Compound, Symmetry, Functional, ΔEf [eV atom⁻¹]
Rb₂Pd₃PtO₆, "R-3m, rhombohedral", r²SCAN, -0.9
La₂Hg₂Cd₁₂Zn₃, "C2/m, monoclinic", r²SCAN, -0.2